Within r2SCAN, tetragonal Li₂La₂O₂TeSe [P4mm] is found to have an electron density of states mass of 0.73 m_e, an effective density of conduction states at 300 K of 1.6e+19 per cm³, a distance to the next conduction band of 0.11 eV, a hole mass of 0.70 m_e, a hole density of states mass of 5.2 m_e and an effective density of valence states at 300 K of 3e+20 per cm³.
Within r2SCAN, Na2PbPuS4 [P2/m] is found to have an electron density of states mass of 4.9 m_e, an effective density of conduction states at 300 K of 2.7e+20 per cm³, a distance to the next conduction band of its spin of 0.03 eV, a hole mass of 1.1 m_e, a hole density of states mass of 2.0 m_e and an effective density of valence states at 300 K of 6.9e+19 per cm³.
triclinic Cs₄Th₂(P₂S₆)₃ [P1̄] was studied in r2SCAN+rVV10, where its electron density of states mass equals 5.6 m_e, its effective density of conduction states at 300 K equals 3.3e+20 per cm³, its distance to the next conduction band equals 0.00 eV, its hole mass equals 3.5 m_e, its hole density of states mass equals 5.1 m_e and its effective density of valence states at 300 K equals 2.9e+20 per cm³.
K2EuF6 [Immm] was studied in r2SCAN, where its electron density of states mass equals 15 m_e, its effective density of conduction states at 300 K equals 1.4e+21 per cm³, its distance to the next conduction band of its spin equals 0.17 eV, its distance to the conduction bottom of the other spin equals 3.84 eV, its hole mass equals 9.2 m_e and its hole density of states mass equals 11 m_e.
orthorhombic Ba₂In₅As₅ [Pnma] was studied in r2SCAN+rVV10, where its electron density of states mass equals 0.38 m_e, its effective density of conduction states at 300 K equals 5.9e+18 per cm³, its distance to the next conduction band equals 0.00 eV, its hole mass equals 0.66 m_e, its hole density of states mass equals 1.7 m_e and its effective density of valence states at 300 K equals 5.4e+19 per cm³.
Within r2SCAN, tetragonal Bi₂AmO₄I [P4/mmm] is found to have an electron density of states mass of 0.26 m_e, an effective density of conduction states at 300 K of 3.3e+18 per cm³, a distance to the next conduction band of its spin of 1.00 eV, a hole mass of 27 m_e, a hole density of states mass of 28 m_e and an effective density of valence states at 300 K of 3.8e+21 per cm³.
hexagonal LaInS₂ [P6₃/mmc] was studied in r2SCAN+rVV10, where its electron density of states mass equals 1.2 m_e, its effective density of conduction states at 300 K equals 3.1e+19 per cm³, its distance to the next conduction band equals 0.23 eV, its hole mass equals 0.42 m_e, its hole density of states mass equals 0.43 m_e and its effective density of valence states at 300 K equals 7.2e+18 per cm³.
monoclinic GaAl₂P₃ [Cc] was studied in r2SCAN, where its electron density of states mass equals 0.84 m_e, its effective density of conduction states at 300 K equals 1.9e+19 per cm³, its distance to the next conduction band equals 0.48 eV, its hole mass equals 0.56 m_e, its hole density of states mass equals 1.9 m_e and its effective density of valence states at 300 K equals 6.8e+19 per cm³.
triclinic Rb₄SnSiSe₆ [P1] was studied in r2SCAN+rVV10, where its electron density of states mass equals 1.5 m_e, its effective density of conduction states at 300 K equals 4.7e+19 per cm³, its distance to the next conduction band equals 0.66 eV, its hole mass equals 5.4 m_e, its hole density of states mass equals 5.8 m_e and its effective density of valence states at 300 K equals 3.5e+20 per cm³.
Ra2HIO6 [Cm] was studied in r2SCAN, where its electron density of states mass equals 0.55 m_e, its effective density of conduction states at 300 K equals 1e+19 per cm³, its distance to the next conduction band equals 2.84 eV, its hole mass equals 8.8 m_e, its hole density of states mass equals 9.0 m_e and its effective density of valence states at 300 K equals 6.8e+20 per cm³.
Within r2SCAN, tetragonal Tm₄Si₂O₇S₃ [I4₁/amd] is found to have an electron density of states mass of 1.3 m_e, an effective density of conduction states at 300 K of 3.8e+19 per cm³, a distance to the next conduction band of 0.22 eV, a hole mass of 1.5 m_e, a hole density of states mass of 1.2 m_e and an effective density of valence states at 300 K of 3.5e+19 per cm³.
rhombohedral CsEu(SeO₄)₂ [R3̄] was studied in r2SCAN, where its electron density of states mass equals 11 m_e, its effective density of conduction states at 300 K equals 9e+20 per cm³, its distance to the next conduction band of its spin equals 3.87 eV, its distance to the conduction bottom of the other spin equals 3.84 eV, its hole mass equals 15 m_e and its hole density of states mass equals 14 m_e.